DFT results

formula	system	theory	remark	result
Ag ad-cluster of 4 atoms on Ir(111)	most stable structure located, not reacted with the substrate	DFT (PBEsol)	the same calculation in r2SCAN+rVV10 missed its lab check	binding energy per atom against isolated adatoms (positive if bound) 0.14 eV; energy to detach one atom as an isolated adatom 0.20 eV; energy per atom relative to the bulk metal 0.09 eV; binding energy per atom against free atoms (positive if bound) 3.00 eV; energy to split into adsorbed clusters of 2 and 2 atoms 0.36 eV
a 2-atom W cluster on monolayer MoSe2	lowest form found, unreacted with the surface	HSE06+D3(BJ)//r2SCAN+rVV10	the same calculation in r2SCAN+rVV10 missed its lab check; rests on an intact structure that is metastable against reacting with the surface	binding energy per atom against isolated adatoms (positive if bound) 1.14 eV; energy to detach one atom as an isolated adatom 2.28 eV; binding energy per atom against free atoms (positive if bound) 2.92 eV
2-atom Ti cluster on bare TiN(111), ending in Ti	most stable structure located, not reacted with the substrate	RPBE	the same calculation in r2SCAN+rVV10 missed its lab check; the program warned about an electronic state; the slab's magnetism may be an artefact	binding energy per atom against isolated adatoms (positive if bound) 0.06 eV; energy to detach one atom as an isolated adatom 0.11 eV; energy per atom relative to the bulk metal 0.56 eV; binding energy per atom against free atoms (positive if bound) 4.25 eV
Pt ad-cluster of 3 atoms on Ta(110)	most stable structure located, not reacted with the substrate	RPBE	the same calculation in r2SCAN+rVV10 missed its lab check	binding energy per atom against isolated adatoms (positive if bound) -0.10 eV; energy to detach one atom as an isolated adatom -0.11 eV; energy per atom relative to the bulk metal -1.59 eV; binding energy per atom against free atoms (positive if bound) 6.42 eV
tin cluster (n = 3) on a bare TaN(100) substrate in the distorted cubic phase	most stable structure located, not reacted with the substrate	DFT (PBEsol)	the same calculation in r2SCAN+rVV10 missed its lab check; a soft, vacancy-free slab, unlike the real crystal	binding energy per atom against isolated adatoms (positive if bound) 0.03 eV; energy to detach one atom as an isolated adatom -0.01 eV
Ir ad-cluster of 3 atoms on W(110)	most stable structure located, not reacted with the substrate	DFT (PBEsol)	the same calculation in r2SCAN+rVV10 missed its lab check	binding energy per atom against isolated adatoms (positive if bound) 0.15 eV; energy to detach one atom as an isolated adatom 0.39 eV; energy per atom relative to the bulk metal -0.20 eV; binding energy per atom against free atoms (positive if bound) 8.58 eV
6-atom Ir cluster on α-SiO2(101) (cristobalite) with a surface Cl density of 4.9 nm⁻²	most stable structure located, not reacted with the substrate	DFT (PBEsol)	the same calculation in r2SCAN+rVV10 missed its lab check; rests on an intact structure that is metastable against reacting with the surface; the program warned about an electronic state	binding energy per atom against isolated adatoms (positive if bound) 2.64 eV; energy per atom relative to the bulk metal 3.43 eV; binding energy per atom against free atoms (positive if bound) 4.95 eV
Sn ad-cluster of 4 atoms on Ti(0001)	most stable structure located, not reacted with the substrate	DFT (PBEsol)	the same calculation in r2SCAN+rVV10 missed its lab check; the program warned about an electronic state; the slab's magnetism may be an artefact	binding energy per atom against isolated adatoms (positive if bound) 0.14 eV; energy to detach one atom as an isolated adatom 0.14 eV; binding energy per atom against free atoms (positive if bound) 4.70 eV; energy to split into adsorbed clusters of 2 and 2 atoms 0.23 eV
a 4-atom Zn cluster on bare monoclinic HfO2(-111)	lowest form found, unreacted with the surface	rev-vdW-DF2	the same calculation in r2SCAN+rVV10 missed its lab check	binding energy per atom against isolated adatoms (positive if bound) 0.14 eV; energy to detach one atom as an isolated adatom 0.22 eV; energy per atom relative to the bulk metal 0.71 eV; binding energy per atom against free atoms (positive if bound) 0.39 eV; energy to split into adsorbed clusters of 2 and 2 atoms 0.44 eV
W_6 on clean TaC(100)	most stable structure located, not reacted with the substrate	DFT (PBEsol)	the same calculation in r2SCAN+rVV10 missed its lab check; a larger cell may hold a lower, longer shape	binding energy per atom against isolated adatoms (positive if bound) 2.24 eV; energy to detach one atom as an isolated adatom 2.43 eV; energy per atom relative to the bulk metal 1.77 eV; binding energy per atom against free atoms (positive if bound) 7.37 eV; energy to split into adsorbed clusters of 4 and 2 atoms 2.19 eV; energy to split into adsorbed clusters of 3 and 3 atoms 3.79 eV
cluster of 2 Ir atoms on a MoS2 monolayer	most stable structure located, not reacted with the substrate	HSE06+D3(BJ)//r2SCAN+rVV10	the same calculation in r2SCAN+rVV10 missed its lab check; rests on an intact structure that is metastable against reacting with the surface	binding energy per atom against isolated adatoms (positive if bound) 0.57 eV; energy to detach one atom as an isolated adatom 1.14 eV; binding energy per atom against free atoms (positive if bound) 3.66 eV
3-atom Cu cluster on the bare, p(2×2)-reconstructed Si(100) surface with buckled dimers	most stable structure located, not reacted with the substrate	rev-vdW-DF2	the same calculation in r2SCAN+rVV10 missed its lab check	binding energy per atom against isolated adatoms (positive if bound) 0.24 eV; energy per atom relative to the bulk metal 0.48 eV; binding energy per atom against free atoms (positive if bound) 3.12 eV
a 4-atom Mn cluster on bare AlN(10-10)	lowest form found, unreacted with the surface	rev-vdW-DF2	the same calculation in r2SCAN+rVV10 missed its lab check; its magnetic state differs between methods; the flat form isn't level	binding energy per atom against isolated adatoms (positive if bound) 0.44 eV; energy to detach one atom as an isolated adatom 0.76 eV; binding energy per atom against free atoms (positive if bound) 2.54 eV; energy to split into adsorbed clusters of 2 and 2 atoms 0.60 eV
4-atom Au cluster on Ru(0001), with a full layer of H in fcc hollows	most stable structure located, not reacted with the substrate	DFT (PBEsol)	the same calculation in r2SCAN+rVV10 missed its lab check; rests on an intact structure that is metastable against reacting with the surface	binding energy per atom against isolated adatoms (positive if bound) 0.65 eV; energy to detach one atom as an isolated adatom 0.96 eV; energy to split into adsorbed clusters of 2 and 2 atoms 2.36 eV
a 5-atom Ti cluster on monolayer h-BN	lowest form found, unreacted with the surface	DFT (PBEsol)	the same calculation in r2SCAN+rVV10 missed its lab check	binding energy per atom against isolated adatoms (positive if bound) 2.46 eV; energy to detach one atom as an isolated adatom 3.17 eV; energy per atom relative to the bulk metal 2.24 eV; binding energy per atom against free atoms (positive if bound) 3.59 eV; energy to split into adsorbed clusters of 3 and 2 atoms 3.55 eV
Sb ad-cluster of 3 atoms on Mo(110)	most stable structure located, not reacted with the substrate	RPBE	the same calculation in r2SCAN+rVV10 missed its lab check	binding energy per atom against isolated adatoms (positive if bound) -0.15 eV; energy to detach one atom as an isolated adatom -0.24 eV; binding energy per atom against free atoms (positive if bound) 3.97 eV
Ag_2 cluster on H-terminated 4H-SiC(0001) (one H per top-layer Si atom)	most stable structure located, not reacted with the substrate	r2SCAN+rVV10	this method missed its lab check	binding energy per atom against isolated adatoms (positive if bound) 0.83 eV; energy to detach one atom as an isolated adatom 1.66 eV; energy per atom relative to the bulk metal 1.97 eV; binding energy per atom against free atoms (positive if bound) 1.20 eV
adsorbed ruthenium cluster of 3 atoms on the clean W-terminated WC(0001) surface	most stable structure located, not reacted with the substrate	DFT (PBEsol)	the same calculation in r2SCAN+rVV10 missed its lab check	binding energy per atom against isolated adatoms (positive if bound) 0.22 eV; energy to detach one atom as an isolated adatom 0.45 eV; energy per atom relative to the bulk metal 0.52 eV; binding energy per atom against free atoms (positive if bound) 7.24 eV
In_4 supported on bare W2N(001) with the tetragonal β-Mo2N structure	most stable structure located, not reacted with the substrate	RPBE	the same calculation in r2SCAN+rVV10 missed its lab check; the surface is metastable, as it has a lower form	binding energy per atom against isolated adatoms (positive if bound) 0.00 eV; energy to detach one atom as an isolated adatom 0.03 eV; binding energy per atom against free atoms (positive if bound) 2.50 eV; energy to split into adsorbed clusters of 2 and 2 atoms 0.44 eV
Ti_2 cluster on the clean wurtzite ZnO(10-10) surface	lowest-energy configuration found, surface reaction allowed	rev-vdW-DF2	the same calculation in r2SCAN+rVV10 missed its lab check; may include a change of the surface itself; it reacts with the surface, and a lower structure may well be missing	binding energy per atom against isolated adatoms (positive if bound) 0.26 eV; energy per atom relative to the bulk metal -2.57 eV; binding energy per atom against free atoms (positive if bound) 7.95 eV
Mo ad-cluster of 2 atoms on Ag(111)	most stable structure located, not reacted with the substrate	DFT (PBEsol)	the same calculation in r2SCAN+rVV10 missed its lab check	binding energy per atom against isolated adatoms (positive if bound) 1.87 eV; energy to detach one atom as an isolated adatom 3.75 eV; energy per atom relative to the bulk metal 3.00 eV; binding energy per atom against free atoms (positive if bound) 4.12 eV
Ag_2 on clean α-Al2O3(0001)	most stable structure located, not reacted with the substrate	DFT (PBEsol)	the same calculation in r2SCAN+rVV10 missed its lab check; the flat form isn't level	binding energy per atom against isolated adatoms (positive if bound) 1.09 eV; energy to detach one atom as an isolated adatom 2.17 eV; energy per atom relative to the bulk metal 1.33 eV; binding energy per atom against free atoms (positive if bound) 1.76 eV
Au_2 on clean GaAs(110)	most stable structure located, not reacted with the substrate	rev-vdW-DF2	the same calculation in r2SCAN+rVV10 missed its lab check	binding energy per atom against isolated adatoms (positive if bound) 0.45 eV; energy to detach one atom as an isolated adatom 0.90 eV; energy per atom relative to the bulk metal 0.68 eV; binding energy per atom against free atoms (positive if bound) 2.69 eV
Ru_2/Gr	most stable structure located, not reacted with the substrate	DFT (PBEsol)	the same calculation in r2SCAN+rVV10 missed its lab check	binding energy per atom against isolated adatoms (positive if bound) 0.78 eV; energy to detach one atom as an isolated adatom 1.55 eV; energy per atom relative to the bulk metal 4.66 eV; binding energy per atom against free atoms (positive if bound) 3.11 eV
Ni ad-cluster of 2 atoms on Rh(111)	most stable structure located, not reacted with the substrate	r2SCAN+rVV10	this method missed its lab check; the slab's magnetism may be an artefact	binding energy per atom against isolated adatoms (positive if bound) 0.14 eV; energy to detach one atom as an isolated adatom 0.28 eV; energy per atom relative to the bulk metal 0.93 eV; binding energy per atom against free atoms (positive if bound) 3.92 eV
2-atom Al cluster on the Al(111) surface	most stable structure located, not reacted with the substrate	DFT (PBEsol)	the same calculation in r2SCAN+rVV10 missed its lab check	binding energy per atom against isolated adatoms (positive if bound) 0.20 eV; energy to detach one atom as an isolated adatom 0.41 eV; energy per atom relative to the bulk metal 0.63 eV; binding energy per atom against free atoms (positive if bound) 3.18 eV
a 2-atom W cluster on bare β-Si3N4(0001)	lowest form found, unreacted with the surface	HSE06+D3(BJ)//r2SCAN+rVV10	the same calculation in r2SCAN+rVV10 missed its lab check; rests on an intact structure that is metastable against reacting with the surface; the surface is metastable, as it has a lower form; the flat form isn't level	binding energy per atom against isolated adatoms (positive if bound) -0.16 eV; energy to detach one atom as an isolated adatom -0.31 eV; binding energy per atom against free atoms (positive if bound) 6.70 eV
cluster of 2 Cu atoms on a WSe2 monolayer	most stable structure located, not reacted with the substrate	r2SCAN+rVV10	this method missed its lab check	binding energy per atom against isolated adatoms (positive if bound) 0.53 eV; energy to detach one atom as an isolated adatom 1.06 eV; energy per atom relative to the bulk metal 2.29 eV; binding energy per atom against free atoms (positive if bound) 1.85 eV
Rh_3 on clean NiAl(110)	most stable structure located, not reacted with the substrate	RPBE	the same calculation in r2SCAN+rVV10 missed its lab check	binding energy per atom against isolated adatoms (positive if bound) 0.26 eV; energy to detach one atom as an isolated adatom 0.51 eV; energy per atom relative to the bulk metal 0.62 eV; binding energy per atom against free atoms (positive if bound) 4.36 eV
Ti ad-cluster of 2 atoms on Cu(111)	most stable structure located, not reacted with the substrate	RPBE	the same calculation in r2SCAN+rVV10 missed its lab check	binding energy per atom against isolated adatoms (positive if bound) 0.37 eV; energy to detach one atom as an isolated adatom 0.74 eV; energy per atom relative to the bulk metal 1.50 eV; binding energy per atom against free atoms (positive if bound) 3.32 eV